First-principles data

We ran r²SCAN on Ti4Ta2Ga3C3 (C2/c) (remark: metallic, and in good metals electrons carry most of the heat) and found that its K/μ is 1.32, its longitudinal speed of sound is 6.45 km s⁻¹, its shear sound velocity is 3.96 km s⁻¹, its mean sound velocity vm is 4.37 km s⁻¹, its Debye temperature is 543 K and its minimum phonon thermal conductivity is 1.4 W m⁻¹ K⁻¹. We ran r²SCAN on CuAuAl2 (Pmm2, No. 25) and found that its ⟨V_Bader⟩(Cu) is 17.2 Å^3, its ⟨V_Bader⟩(Au) is 25.6 Å^3 and its ⟨V_Bader⟩(Al) is 8.4 Å^3.